DFT results

[r²SCAN] Zr2Si (I4/mcm), dilute-limit Mn incorporation: heat of solution of Mn = 0.46 eV, heat of solution of Mn at saturation = 0.72 eV, change of volume by one atom of Mn = 3.2 Å³, binding energy of Mn with a vacancy = -0.15 eV
[r²SCAN] Hf6Al2N (Fm-3m), dilute-limit Mn incorporation: heat of solution of Mn = -0.09 eV, heat of solution of Mn at saturation = 0.19 eV, change of volume by one atom of Mn = 0.3 Å³